DFT results

baddeleyite-type hafnia, ruthenium replacing hafnium (Ru_Hf), charge -3, spin 1/2, about C1 symmetry, nucleus: Hf with 7 O at 2.07 to 2.33 Å and 1 Ru at 2.67 Å, 2.67 Å from the atom with the most spin / r²SCAN on HSE06 geometries (remark: hardly checked against measurements for such a metal; this charge is never the stable one; the isotropic part lacks core polarization) / isotropic ¹⁷⁷Hf hyperfine coupling a: -4.12 MHz / axial ¹⁷⁷Hf hyperfine coupling b (A∥ = a + 2b): -0.31 MHz